{"compound": "MgCa2N", "space_group": "R-3m, No. 166", "method": "r²SCAN", "field gradient Vzz (Ca) [×10²¹ V/m²]": 0.57, "field gradient's asymmetry (Ca)": 0.00, "quadrupole coupling size (Ca) [MHz]": 0.561, "highest NQR line (Ca) [MHz]": 0.120, "field gradient Vzz (Mg) [×10²¹ V/m²]": -0.26, "field gradient's asymmetry (Mg)": 0.00}
{"compound": "LiSbPo2", "space_group": "C2/c, No. 15", "method": "r2SCAN+rVV10", "field gradient Vzz (Li) [×10²¹ V/m²]": 0.05, "field gradient's asymmetry (Li)": 0.02, "quadrupole coupling size (Li) [MHz]": 0.047, "highest NQR line (Li) [MHz]": 0.024, "field gradient Vzz (Sb) [×10²¹ V/m²]": 9.89, "field gradient's asymmetry (Sb)": 0.41}
{"compound": "Pd6Ca2Sb3", "space_group": "P-62m, No. 189", "method": "r²SCAN", "field gradient Vzz (Ca) [×10²¹ V/m²]": 0.98, "field gradient's asymmetry (Ca)": 0.00, "quadrupole coupling size (Ca) [MHz]": 0.966, "highest NQR line (Ca) [MHz]": 0.207, "field gradient Vzz (Sb) [×10²¹ V/m²]": 2.62, "field gradient's asymmetry (Sb)": 0.32}
{"compound": "Ga2Au3Cu3", "space_group": "R32, No. 155", "method": "r²SCAN", "field gradient Vzz (Cu) [×10²¹ V/m²]": -5.42, "field gradient's asymmetry (Cu)": 0.04, "quadrupole coupling size (Cu) [MHz]": 28.8, "highest NQR line (Cu) [MHz]": 14.4, "field gradient Vzz (Ga) [×10²¹ V/m²]": -1.44, "field gradient's asymmetry (Ga)": 0.00}
{"compound": "PtCo3La2As4", "space_group": "P-4m2, No. 115", "method": "r²SCAN", "field gradient Vzz (La) [×10²¹ V/m²]": -1.68, "field gradient's asymmetry (La)": 0.69, "quadrupole coupling size (La) [MHz]": 8.37, "highest NQR line (La) [MHz]": 1.70}
{"compound": "Sr8AsP3Br4", "space_group": "R-3m, No. 166", "method": "r2SCAN+rVV10", "field gradient Vzz (As) [×10²¹ V/m²]": 4.16, "field gradient's asymmetry (As)": 0.00, "quadrupole coupling size (As) [MHz]": 31.2, "highest NQR line (As) [MHz]": 15.6, "field gradient Vzz (P) [×10²¹ V/m²]": 1.74, "field gradient's asymmetry (P)": 0.16}
{"compound": "Ag3Mg2RuO6", "space_group": "C2/m", "method": "r²SCAN", "field gradient Vzz (Mg) [×10²¹ V/m²]": 0.57, "field gradient's asymmetry (Mg)": 0.59, "quadrupole coupling size (Mg) [MHz]": 2.76, "highest NQR line (Mg) [MHz]": 0.782, "field gradient Vzz (Ru) [×10²¹ V/m²]": 3.03, "field gradient's asymmetry (Ru)": 0.65}
{"compound": "FrIF6", "space_group": "R-3, No. 148", "method": "r²SCAN", "field gradient Vzz (Fr) [×10²¹ V/m²]": 9.96, "field gradient's asymmetry (Fr)": 0.00, "field gradient Vzz (I) [×10²¹ V/m²]": -0.35, "field gradient's asymmetry (I)": 0.00, "quadrupole coupling size (I) [MHz]": 5.82, "highest NQR line (I) [MHz]": 1.75}
{"compound": "Mo5V6As", "space_group": "Immm, No. 71", "method": "r²SCAN", "field gradient Vzz (As) [×10²¹ V/m²]": 2.92, "field gradient's asymmetry (As)": 0.83, "quadrupole coupling size (As) [MHz]": 21.9, "highest NQR line (As) [MHz]": 12.1}
{"compound": "CuPdRhSc", "space_group": "Pmmm, No. 47", "method": "r²SCAN", "field gradient Vzz (Sc) [×10²¹ V/m²]": 0.84, "field gradient's asymmetry (Sc)": 0.19, "quadrupole coupling size (Sc) [MHz]": 4.49, "highest NQR line (Sc) [MHz]": 0.960, "field gradient Vzz (Rh) [×10²¹ V/m²]": -8.21, "field gradient's asymmetry (Rh)": 0.19}
{"compound": "AlAg5La6", "space_group": "Cmmm, No. 65", "method": "r²SCAN", "field gradient Vzz (Al) [×10²¹ V/m²]": -0.63, "field gradient's asymmetry (Al)": 0.91, "quadrupole coupling size (Al) [MHz]": 2.22, "highest NQR line (Al) [MHz]": 0.596}
{"compound": "Pt2PdAgO6", "space_group": "Cmmm, No. 65", "method": "r²SCAN", "field gradient Vzz (Ag) [×10²¹ V/m²]": 10.1, "field gradient's asymmetry (Ag)": 0.81}